First-principles data

Within r2SCAN+rVV10//rev-vdW-DF2, Ru(CO)2 on Ru(0001) with 7.9 preadsorbed CO per nm² (1.02 nm² cell) (remark: the same calculation in rev-vdW-DF2 missed its lab check on clean surfaces; an adsorbed state may be short-lived; a ligand is bound by another atom than usual) is found to have a change in adsorption energy from the clean surface (positive if weaker) of 1.25 eV.
RhCl(CO)2 adsorbed on the CH3-precovered (5.9 nm⁻²), Al/Rh-terminated RhAl(110) surface (1.01 nm² cell) was studied in RPBE//rev-vdW-DF2 (remark: the same calculation in rev-vdW-DF2 missed its lab check on clean surfaces; it may split as it lands; an adsorbed state may be short-lived), where its change in adsorption energy from the clean surface (positive if weaker) equals 1.17 eV.
Within rev-vdW-DF2, HI(ads) on Rh(111) (1.9 CH3C5H4/nm² preadsorbed) (1.57 nm² cell) (remark: this method missed its lab check on clean surfaces; a bond is so stretched that an adsorbate may be little more than its pieces; includes a transfer of charge that depends on the cell, and is probably overstated; an adsorbed state may be short-lived; the clean surface's cell may differ in width) is found to have a change in adsorption energy from the clean surface (positive if weaker) of 0.03 eV.
Within rev-vdW-DF2, C2 adsorbed on the AlCl-precovered (6.6 nm⁻²), Al/Co-terminated CoAl(110) surface (0.91 nm² cell) (remark: this method missed its lab check on clean surfaces; the program warned about an electronic state) is found to have a change in adsorption energy from the clean surface (positive if weaker) of 0.18 eV.
Within r2SCAN+rVV10//rev-vdW-DF2, MoOCl4 on Si-terminated tetragonal MoSi2(112) with 5.6 preadsorbed I atoms per nm² (1.24 nm² cell) (remark: the same calculation in rev-vdW-DF2 missed its lab check on clean surfaces; the surface itself rearranges; the layer rearranges into a higher form than its reference, and a lower one may exist; it may split as it lands; the search may have missed a lower arrangement of the layer; it binds differently on the clean surface) is found to have a change in adsorption energy from the clean surface (positive if weaker) of 1.34 eV.
Within optB88-vdW//rev-vdW-DF2, O2 adsorbed on the Ir(111) surface with 1.9 preadsorbed Cp ligands per nm² (1.61 nm² cell) (remark: the same calculation in rev-vdW-DF2 missed its lab check on clean surfaces; an adsorbed state may be short-lived; the layer has a lower arrangement that the search missed; the clean surface's cell may differ in width) is found to have a change in adsorption energy from the clean surface (positive if weaker) of -0.13 eV.
Within optB88-vdW//rev-vdW-DF2, SiH3Cl adsorbed on Si-terminated MnP-type RhSi(011) (axes b < a < c) precovered with 8.8 Cl per nm² (1.58 nm² cell) (remark: the same calculation in rev-vdW-DF2 missed its lab check on clean surfaces; an adsorbed state may be short-lived; it binds differently on the clean surface) is found to have a change in adsorption energy from the clean surface (positive if weaker) of 0.18 eV.
SiH3SiH2SiH2 adsorbed on Ni/Si-terminated NiSi(111) precovered with 0.6 iPr-dad per nm² (1.54 nm² cell, iPr-dad: 1,4-diisopropyl-1,4-diazabutadiene) was studied in RPBE//rev-vdW-DF2 (remark: the same calculation in rev-vdW-DF2 missed its lab check on clean surfaces; the clean surface's cell may differ in width), where its change in adsorption energy from the clean surface (positive if weaker) equals 0.15 eV.
Within optB88-vdW//rev-vdW-DF2, AlH(CH3)* on Al/Sc-terminated Al3Sc(111) precovered with 8.6 Cl*/nm² (1.16 nm² cell) (remark: the same calculation in rev-vdW-DF2 missed its lab check on clean surfaces; an adsorbed state may be short-lived; it binds differently on the clean surface) is found to have a change in adsorption energy from the clean surface (positive if weaker) of 0.17 eV.
WO2Cl2 on Si-terminated tetragonal WSi2(112) with 12.9 preadsorbed O atoms per nm² (1.24 nm² cell) was studied in rev-vdW-DF2 (remark: this method missed its lab check on clean surfaces; the surface itself rearranges; an adsorbed state may be short-lived; it may split as it lands; may include a further rebuilding of the surface; it binds differently on the clean surface), where its change in adsorption energy from the clean surface (positive if weaker) equals 1.88 eV.
Si2Cl6 adsorbed on Si-terminated C54-TiSi2(111) precovered with 3.3 (Cp) per nm² (1.82 nm² cell) was studied in optB88-vdW//rev-vdW-DF2 (remark: the same calculation in rev-vdW-DF2 missed its lab check on clean surfaces; the clean surface's cell may differ in width), where its change in adsorption energy from the clean surface (positive if weaker) equals -0.16 eV.
Within rev-vdW-DF2, Mo(cyclo[CCHCHCHCHCH]) adsorbed on Mo(321) precovered with 7.2 C per nm² (1.11 nm² cell) (remark: this method missed its lab check on clean surfaces; the surface itself rearranges; the layer rearranges into a higher form than its reference, and a lower one may exist; an adsorbate's ring lies on the surface, and has nearly left its metal) is found to have a change in adsorption energy from the clean surface (positive if weaker) of -0.63 eV.